{"formula": "parallel-plate capacitor of wurtzite-type Al0.67Sc0.33N(0001) with both Pt(111) plates grounded", "case": "8 cation planes thick, ordered alloy with zigzag chains of the rarer cation, fcc Pt strained to fit the film, abrupt single-domain model, with Al in place of the metal of the electrode's first plane at its top interface, polarized toward the top interface, at the interface that the polarization points away from", "xc": "r2SCAN+rVV10", "remark": "not checked against measurements; an electrode reconstructed", "number of contacts per unit area between film Al and electrode Pt atoms [per nm²]": 21.7, "d_min(Al_film–Pt_electrode) [Å]": 3.01, "mean contact distance between the film's aluminum and the electrode's platinum atoms [Å]": 3.04}